Calculations on C₁₆H₂₀CaO₁₂P₂ (P-1) with r²SCAN+rVV10 yield an electron density of states mass of 2.3 m_e, an effective density of conduction states at 300 K of 8.7e+19 per cm³, a distance to the next conduction band of 0.36 eV, a hole mass of 11 m_e, a hole density of states mass of 8.5 m_e and an effective density of valence states at 300 K of 6.2e+20 per cm³. With r²SCAN+U+rVV10, we obtain for nickelbischofite (NiCl₂·6H₂O) an electron density of states mass of 16 m_e, an effective density of conduction states at 300 K of 1.7e+21 per cm³, a distance to the next conduction band of its spin of 0.50 eV, a hole mass of 14 m_e, a hole density of states mass of 9.6 m_e and an effective density of valence states at 300 K of 7.4e+20 per cm³. Calculations on KTiVCl₆ (C2/c) with r²SCAN+U+rVV10 yield an electron density of states mass of 16 m_e, an effective density of conduction states at 300 K of 1.7e+21 per cm³, a distance to the next conduction band of its spin of 0.00 eV, a hole density of states mass of 25 m_e, an effective density of valence states at 300 K of 3e+21 per cm³ and a distance to the next valence band of its spin of 0.00 eV. With r²SCAN, we obtain for RbBeInF6 (P21/m) an electron density of states mass of 0.73 m_e, an effective density of conduction states at 300 K of 1.6e+19 per cm³, a distance to the next conduction band of 2.05 eV, a hole mass of 14 m_e, a hole density of states mass of 13 m_e and an effective density of valence states at 300 K of 1.2e+21 per cm³. With r²SCAN, we obtain for NaMgAlH₆ (P4₂nm) an electron density of states mass of 0.40 m_e, an effective density of conduction states at 300 K of 6.4e+18 per cm³, a distance to the next conduction band of 1.23 eV, a hole mass of 2.2 m_e, a hole density of states mass of 7.4 m_e and an effective density of valence states at 300 K of 5e+20 per cm³. Calculations on Li₂SrMnCl₈ (P-1) with r²SCAN+U+rVV10 yield an electron density of states mass of 8.1 m_e, an effective density of conduction states at 300 K of 5.8e+20 per cm³, a distance to the next conduction band of its spin of 0.28 eV, a hole mass of 3.1 m_e, a hole density of states mass of 4.0 m_e and an effective density of valence states at 300 K of 2e+20 per cm³. With r²SCAN+rVV10, we obtain for Li4InBr5 (P3m1) an electron density of states mass of 1.8 m_e, an effective density of conduction states at 300 K of 6.2e+19 per cm³, a distance to the next conduction band of 0.58 eV, a hole mass of 3.7 m_e, a hole density of states mass of 3.0 m_e and an effective density of valence states at 300 K of 1.3e+20 per cm³. Calculations on Nd₂Ti₂O₇ (P2₁) with r²SCAN yield an electron density of states mass of 2.8 m_e, an effective density of conduction states at 300 K of 1.2e+20 per cm³, a distance to the next conduction band of 0.11 eV, a hole mass of 3.1 m_e, a hole density of states mass of 3.4 m_e and an effective density of valence states at 300 K of 1.6e+20 per cm³. With r²SCAN+rVV10, we obtain for (O₂)BiF₆ (P-1) an electron density of states mass of 21 m_e, an effective density of conduction states at 300 K of 2.4e+21 per cm³, a distance to the next conduction band of its spin of 0.62 eV, a hole density of states mass of 23 m_e, an effective density of valence states at 300 K of 2.7e+21 per cm³ and a distance to the next valence band of its spin of 0.38 eV. With r²SCAN+rVV10, we obtain for K₂PmYS₄ (P2/m) an electron density of states mass of 1.2 m_e, an effective density of conduction states at 300 K of 3.1e+19 per cm³, a distance to the next conduction band of 0.02 eV, a hole mass of 0.89 m_e, a hole density of states mass of 1.7 m_e and an effective density of valence states at 300 K of 5.5e+19 per cm³. With r²SCAN+rVV10, we obtain for C₁₂H₁₆CoN₂O₈ (Imm2) an electron density of states mass of 13 m_e, an effective density of conduction states at 300 K of 1.2e+21 per cm³, a distance to the next conduction band of its spin of 0.00 eV, a hole density of states mass of 25 m_e, an effective density of valence states at 300 K of 3.1e+21 per cm³ and a distance to the next valence band of its spin of 0.03 eV. With r²SCAN+rVV10, we obtain for C₂H₇O₈PSr (P2₁/c) an electron density of states mass of 9.6 m_e, an effective density of conduction states at 300 K of 7.5e+20 per cm³, a distance to the next conduction band of 0.00 eV, a hole mass of 7.1 m_e, a hole density of states mass of 7.6 m_e and an effective density of valence states at 300 K of 5.2e+20 per cm³. With r²SCAN+rVV10, we obtain for C₁₃H₂₄N₂O (P2/c) an electron density of states mass of 3.9 m_e, an effective density of conduction states at 300 K of 1.9e+20 per cm³, a distance to the next conduction band of 0.12 eV, a hole mass of 7.4 m_e, a hole density of states mass of 6.9 m_e and an effective density of valence states at 300 K of 4.5e+20 per cm³. Calculations on Cs₅Tc₂N₆ (C2/c) with r²SCAN+rVV10 yield an electron density of states mass of 10 m_e, an effective density of conduction states at 300 K of 8.4e+20 per cm³, a distance to the next conduction band of its spin of 0.00 eV, a hole mass of 42 m_e, a hole density of states mass of 10 m_e and an effective density of valence states at 300 K of 8.4e+20 per cm³. With r²SCAN, we obtain for InW₄Se₈ (F-43m) an electron density of states mass of 3.5 m_e, an effective density of conduction states at 300 K of 1.6e+20 per cm³, a distance to the next conduction band of its spin of 0.72 eV, a distance to the conduction bottom of the other spin of 0.75 eV, a hole mass of 9.3 m_e and a hole density of states mass of 8.0 m_e. Calculations on Cs₂SiTe₂Se (C2/m) with r²SCAN+rVV10 yield an electron density of states mass of 1.4 m_e, an effective density of conduction states at 300 K of 4e+19 per cm³, a distance to the next conduction band of 0.46 eV, a hole mass of 1.8 m_e, a hole density of states mass of 3.9 m_e and an effective density of valence states at 300 K of 1.9e+20 per cm³.